DFT results

N3 Nb1 Zr2 [Immm], +2.4% biaxial strain in the (001) plane, other dimensions held
functional: PET-MAD-S 1.6 (machine-learned potential)
energy relative to the unstrained cell: 20.49 meV/atom
mean in-plane stress, positive in tension: 11.16 GPa